Simulation summary

## Ti2Sn in I4/mmm
HSE06 results
remark: without LO-TO splitting
highest optical phonon frequency at Γ: 282 cm^-1

## Mn5Si in Cmmm
PBEsol results
density ρ: 7.913 g cm⁻³
nearest-neighbor distance averaged over all atoms: 2.388 Å
lattice parameter a: 3.868 Å
lattice parameter b: 8.482 Å
c-axis length: 3.873 Å
average of the 12 shortest interatomic distances from the Mn site: 2.509 Å

## ordered TiPtSn0.5Si0.5 in R3m
PBEsol results
bulk modulus B_0: 163 GPa

## La2W4Pb3SiC2 in I4mm
rev-vdW-DF2 results
E_form: 0.18 eV per atom

## ZrVGe in P4/nmm
vdW-DF2 results
theoretical energy band gap: 0.00 eV

## In4GaAs3Sb2 in R3m
PET-OMAD-S (machine-learned potential) results
G_Hill: 22.07 GPa
aggregate Young's modulus Y (VRH): 57.22 GPa
elastic stiffness constant C11: 78.19 GPa
elastic stiffness constant C12: 30.19 GPa
elastic stiffness constant C13: 28.56 GPa
elastic stiffness constant C33: 90.22 GPa

## Cd5HgS6 in P31m
LDA results
remark: doubtful: it includes the strain energy of another functional's geometry
E_form: -0.59 eV per atom

## CsCl-type cobalt monosilicide in Pm-3m
PBEsol results
mean density of states in a window of roughly ±0.4 eV centred on E_F: 0.691 states/eV per atom
spin polarization around the Fermi energy: -36.27 %
largest local magnetic moment (spin contribution): 0.509 μB

## Sr2CdAsSb in Cmc2_1, +1.5% biaxial strain parallel to (010), zero out-of-plane strain
PBEsol results
remark: without LO-TO splitting
highest optical phonon frequency at Γ: 159 cm^-1

## Cu3NbSe3Te in R3m
PET-OMAD-S (machine-learned potential) results
elastic stiffness constant C44: 25.82 GPa
Hill-averaged Poisson ratio: 0.250
longitudinal wave velocity of the polycrystalline aggregate: 3.392 km s⁻¹
S-wave velocity of the polycrystalline material: 1.958 km s⁻¹
θ_D from elastic constants: 228.8 K

## ordered In0.4Al0.6As in I-4m2, under 2 GPa
r2SCAN results
theoretical energy band gap: 1.58 eV

## AuSnSb in P3m1
r2SCAN results
V/N: 24.9 Å³ per atom

## Ir2RhCu in I-4m2, keeping the Ir2RhPt lattice
HSEsol results
theoretical energy band gap: 0.00 eV

## TaW3Si8 in Pmmm
r2SCAN results
V/N: 13.7 Å³ per atom

## Cs2HgTe2 in I4/mmm
PBEsol results
V/N: 54.8 Å³ per atom

## Ta4CN in P-3m1
HSE06 results
lowest optical-branch frequency at the BZ center (negative for an imaginary mode): 72.04 cm^-1

## HfZrSnS6 in R3, under 2 GPa
DSH results
theoretical minimum direct band gap: 2.042 eV

## ordered CaCuP0.5As0.5 in P-6m2
BLYP results
V/N: 20.5 Å³ per atom

## CuAl in Amm2
PBEsol results
mean density of states in a window of roughly ±0.2 eV centred on E_F: 0.288 states/eV per atom

## NbNi in P4/mmm
TPSS results
V/N: 14.0 Å³ per atom

## CaSbS2Br in C2/m
DD-RSH-CAM results
theoretical energy band gap: 2.57 eV

## CaLaNiCu in Amm2, -1.5% uniaxial strain along [001]
HSEsol results
mean density of states in a window of roughly ±0.2 eV centred on E_F: 0.572 states/eV per atom
average electron speed at the Fermi level: 4.173 10⁵ m/s
elastic strain energy: 0.418 meV/atom
σ_uniaxial (tensile > 0): -0.491 GPa

## LiAgAl2TeSe3 in Cm
r2SCAN results
remark: doubtful
orientationally averaged effective hole mass (harmonic average): 0.725 m0

## Sc2GaN3 in P2_1/m
r2SCAN results
E_form: -1.50 eV per atom

## B4PAsSb2 in R3m, -0.5% [11-20] uniaxial strain
PET-OMAD-S+D3(BJ) (machine-learned potential) results
remark: without LO-TO splitting
highest optical phonon frequency at Γ: 776 cm^-1

## Pb3Si11 in I-4m2
PET-OMat-S (machine-learned potential) results
E_form: 0.27 eV per atom

## HfTe2 in P63mc, -1% biaxial strain in the (0001) plane
rev-vdW-DF2 results
V/N: 30.0 Å³ per atom

## ordered NaGaSe1.5Te0.5 in C2
PBEsol results
bulk modulus B_0: 27 GPa

## Ag2MnPbS4 in I-42m
PBEsol results
mean density of states in a window of roughly ±0.2 eV centred on E_F: 0.365 states/eV per atom
spin polarization around the Fermi energy: 99.18 %
elastic stiffness constant C11: 76.42 GPa
elastic stiffness constant C12: 66.98 GPa
elastic stiffness constant C13: 56.06 GPa
elastic stiffness constant C33: 57.83 GPa

## RbLi2ScP2 in P-3m1
HSE06 results
theoretical minimum direct band gap: 1.657 eV

## K2GeClBr3 in Immm
MACE-MPA-0 (machine-learned potential) results
lowest optical-branch frequency at the BZ center (negative for an imaginary mode): -102.8 cm^-1

## BeHg3S2Te2 in R3m, keeping the BeCd3S2Te2 lattice
r2SCAN results
remark: without LO-TO splitting
highest optical phonon frequency at Γ: 588 cm^-1